PBEsol run on PdS (palladium sulfide) (P6_3/mmc), (11-20)-oriented surface, 7.2 Å slab finished: mean distance to the nearest neighbour = 2.406 Å, distance between the film's outermost nuclei = 5.380 Å, shortest distance between two atoms = 2.376 Å
r2SCAN run on Ca2RhAl3 (P6_3/mmc), (10-10)-oriented surface, 9.6 Å slab finished: mean distance to the nearest neighbour = 2.784 Å, distance between the film's outermost nuclei = 8.132 Å, shortest distance between two atoms = 2.610 Å
HSE06 run on Mg2Zn3Se2Te3 (R3m), (11-20) surface, 8.5 Å film finished: mean distance to the nearest neighbour = 2.551 Å, distance between the film's outermost nuclei = 7.381 Å, shortest distance between two atoms = 2.420 Å
r2SCAN run on Cs2Te3 (Immm), (100) surface, 4.4 Å film finished: mean distance to the nearest neighbour = 3.175 Å, distance between the film's outermost nuclei = 2.591 Å, shortest distance between two atoms = 2.763 Å
r2SCAN run on ordered ScAsS0.5Te2.5, free-standing 2D crystal finished: mean distance to the nearest neighbour = 2.644 Å, height between the outermost atoms = 7.019 Å, lattice constant a = 3.975 Å, lattice constant b = 7.123 Å, mean distance from As to its 6 nearest neighbours = 2.988 Å
r2SCAN run on HfTi2Ga2 (P4/mbm), (100)-oriented surface, 14.4 Å slab finished: mean distance to the nearest neighbour = 2.647 Å, distance between the film's outermost nuclei = 13.15 Å, shortest distance between two atoms = 2.538 Å
HSE06 run on BaSrCdAs2 (Cmc21), (100) surface, 4.5 Å film finished: mean distance to the nearest neighbour = 2.780 Å, distance between the film's outermost nuclei = 6.434 Å, shortest distance between two atoms = 2.613 Å
r2SCAN run on Ag9Cu (P4/mmm), (101)-oriented surface, 11.3 Å slab finished: mean distance to the nearest neighbour = 2.779 Å, distance between the film's outermost nuclei = 10.68 Å, shortest distance between two atoms = 2.609 Å
HSE06 run on NaBC (P6_3/mmc), (11-20)-oriented surface, 5.6 Å slab finished: mean distance to the nearest neighbour = 1.813 Å, distance between the film's outermost nuclei = 5.586 Å, shortest distance between two atoms = 1.406 Å
PBEsol run on NaSO2 (P2/c), (001)-oriented surface, 11.5 Å slab finished: mean distance to the nearest neighbour = 1.719 Å, distance between the film's outermost nuclei = 10.16 Å, shortest distance between two atoms = 1.517 Å
r2SCAN run on PdSe (palladium(II) selenide) (R3m), (11-20)-oriented surface, 10.6 Å slab finished: mean distance to the nearest neighbour = 2.506 Å, distance between the film's outermost nuclei = 9.138 Å, shortest distance between two atoms = 2.478 Å
r2SCAN run on SrNi2In2 (C2/m), (001) surface, 9.6 Å film finished: mean distance to the nearest neighbour = 2.588 Å, distance between the film's outermost nuclei = 8.764 Å, shortest distance between two atoms = 2.442 Å
PBEsol run on SrPd2P4, (100) film, about 10 Å thick (on the ordered crystal's own axes), with Sb for the outermost P finished: mean distance to the nearest neighbour = 2.372 Å, height between the outermost atoms = 10.87 Å, distance from a replaced site to the nearest atom of the rest of the film = 2.505 Å
r2SCAN run on Sc4InBiN2 (P-6m2), (11-20)-oriented surface, 8.2 Å slab finished: mean distance to the nearest neighbour = 2.365 Å, distance between the film's outermost nuclei = 8.161 Å, shortest distance between two atoms = 2.054 Å
r2SCAN run on SrCaGe (P4/nmm), (100)-oriented surface, 7.3 Å slab finished: mean distance to the nearest neighbour = 2.976 Å, distance between the film's outermost nuclei = 6.051 Å, shortest distance between two atoms = 2.859 Å
r2SCAN run on RhNi3 (Pmmn), (001)-oriented surface, 8.8 Å slab finished: mean distance to the nearest neighbour = 2.465 Å, distance between the film's outermost nuclei = 7.189 Å, shortest distance between two atoms = 2.417 Å
HSE06 run on Sr2SnS3 (C2/c), (001)-oriented surface, 4.0 Å slab finished: mean distance to the nearest neighbour = 2.681 Å, distance between the film's outermost nuclei = 2.464 Å, shortest distance between two atoms = 2.431 Å
r2SCAN run on W3RuIr2 (P4/mmm), (101) surface, 8.0 Å film finished: mean distance to the nearest neighbour = 2.634 Å, distance between the film's outermost nuclei = 6.909 Å, shortest distance between two atoms = 2.533 Å
r2SCAN run on Ti2Mo2Rh (I4/mmm), (110)-oriented surface, 6.6 Å slab finished: mean distance to the nearest neighbour = 2.602 Å, distance between the film's outermost nuclei = 4.396 Å, shortest distance between two atoms = 2.543 Å
r2SCAN run on Ta3Te4 (P6_3/m), (0001)-oriented surface, 3.6 Å slab finished: mean distance to the nearest neighbour = 2.733 Å, distance between the film's outermost nuclei = 5.062 Å, shortest distance between two atoms = 2.729 Å
r2SCAN run on W2MoGe2Si4 (I4mm), (110)-oriented surface, 6.9 Å slab finished: mean distance to the nearest neighbour = 2.531 Å, distance between the film's outermost nuclei = 5.016 Å, shortest distance between two atoms = 2.440 Å
r2SCAN run on Pd2NiTe6 (P-31m), (10-10)-oriented surface, 6.0 Å slab finished: mean distance to the nearest neighbour = 2.576 Å, distance between the film's outermost nuclei = 3.746 Å, shortest distance between two atoms = 2.549 Å
rev-vdW-DF2 run on MnS2 (manganese disulfide) (P6_3mc), free-standing 2D crystal, 1 monolayer finished: mean distance to the nearest neighbour = 2.318 Å, height between the outermost atoms = 2.703 Å, lattice constant a = 3.262 Å
r2SCAN run on Ba2NbO4 (I4/mmm), (001)-oriented surface, 13.2 Å slab finished: mean distance to the nearest neighbour = 2.234 Å, distance between the film's outermost nuclei = 10.65 Å, shortest distance between two atoms = 1.963 Å